First-principles data

We ran DFT (r2SCAN) on a neutral Ga-site vacancy (V_{Ga}) in Y3Ga3Ti2O12 (space group No. 230) and found that its total magnetic moment change ΔM upon vacancy formation is -0.23 μ_B.
We ran DFT (r2SCAN) on BeZrI6 (space group Cm) and found that its formation energy is -0.89 eV per atom.
We ran r2SCAN+U on CrTi17O36 (space group No. 8) and found that its bulk modulus B0 is 194 GPa.
When ZnZrN2 (space group P2/m) is calculated with hybrid DFT (HSE06), the calculated band gap is 2.26 eV.
When Ti3Ga2N2 (space group P-3m1) (no spin) is calculated with DFT (r2SCAN), the density is 5.76 g/cc, the cohesive energy Ec is 5.48 eV per atom and the DOS at EF is 0.523 per eV per atom.
We ran DFT (r2SCAN) on a Pd2Cu8AgAu13(112) slab (space group No. 65) and found that its γ_surf is 1.13 J/m^2.
When interstitial H in Cd3(BO3)2 (space group Pnnm) is calculated with r2SCAN, against HSE06's band edges, the donor ionization energy is 0.25 eV, the energy of the defect's acceptor level (E_VBM = 0) is 2.98 eV, the energy separation between the deepest defect level and the nearest band edge is 0.25 eV and the H⁺ interstitial formation energy at the top of the valence band (chemical potential from H2 gas) is -1.17 eV.
When RbWO3 (space group No. 194) is calculated with r2SCAN+rVV10, the calculated band gap is 0.00 eV.